HfO2 (Pca2₁), (101)-oriented film, ε = -3% (biaxial), monodomain, x1 along the long cell axis, x3 along P referenced to fluorite by DFT-r2SCAN (remark: not checked against measurements) => e33 -1.73 C/m2, e31 -1.77 C/m2, e32 -2.01 C/m2, e15 -0.31 C/m2, e24 0.64 C/m2
polar orthorhombic (Pca21) HfO2 with Mg on 3.12% of the cation sites and compensating vacancies on 1.56% of the O sites, (111) film at 0% biaxial strain, one quasi-random Hf31MgO63 cell, single domain, axis 1 the long one and 3 along the polarization as counted from fluorite by DFT-PBEsol (remark: not checked against measurements) => e33 -1.22 C/m2, e31 -1.44 C/m2, e32 -1.36 C/m2, e15 -0.23 C/m2, e24 0.64 C/m2
wurtzite Zn0.67Mg0.33O with In on 8.33% of the cation sites and compensating vacancies on 4.17% of the cation sites, stress-free, one quasi-random Zn26Mg16In4O48 cell, single domain by DFT-r2SCAN (remark: not checked against measurements) => e33 2.37 C/m2, e31 -0.49 C/m2, e15 -0.35 C/m2, thin-film piezoelectric stress constant e31,f (clamped) -2.65 C/m2
Sn-alloyed polar Pca2₁ HfO2 with Sn on 6.25% of cation sites, (001) film with ε_xx = ε_yy = +2% in the film plane, one quasirandom Hf30Sn2O64 supercell, monodomain, index 1 for the long axis, index 3 for the polarization direction relative to fluorite by DFT (LDA) (remark: not checked against measurements) => e33 -2.32 C/m2, e31 -2.97 C/m2, e32 -1.87 C/m2, e15 -0.53 C/m2, e24 0.45 C/m2